DFT results

PW91 gives MoW2Al (space group Imm2) (remark: doubtful: it includes the strain energy of another functional's geometry) a mixing energy relative to Mo<sub>3</sub>Al and W<sub>3</sub>Al in the Immm structure of 5.613 meV/atom.